Computed values

Compound  Symmetry  Case  Method  Remark  Electron band mass [m0]
Rb2KCu3Bi2  R-3m  -  SOGGA  doubtful  0.40
LiCa2AgP2  P-6m2  -  r²SCAN  -  0.45
Al2SnS  I-42d  -  TM  -  0.31
selenium monosulfide  P1  -  rev-vdW-DF2  doubtful: it relaxed to a cell whose proportions differ from the given one's by over 8%  0.26
silver aluminum sulfide  Pna2_1  -1.5% axial strain in the [001] direction  r²SCAN  -  0.24
YInAl2O6  Cm  -  r2SCAN+D3(BJ)  -  0.35
SeO2  P212121  -  rev-vdW-DF2  -  0.85
Al6Se5S  P3m1  (0001) biaxial strain, ε_∥ = +3%, ε_⊥ = 0  rev-vdW-DF2  -  0.46
C24F16N2  P21/c  -  LDA  -  6.60
ordered Sr0.75Ca0.25O3  C2  -  PBEsol  -  1.39
ScSiGeTaO8  I-4m2  +2.4% biaxial strain in the (001) plane  PBEsol  -  2.15
InAl6P7  R3m  uniaxial strain ∥ [11-20]: +2%, transverse dimensions constant  PBEsol  -  0.35
ordered CuIn0.5Al0.5SSe  P1  external pressure of 4.5 GPa  PBEsol  -  0.12
MgZnC2N4  R-3m  -  mBEEF  -  0.83
Ba2SrTi3O9  Amm2  -  r²SCAN  -  0.72
scheelite-type strontium molybdate  -  -  r2SCAN+rVV10  -  2.50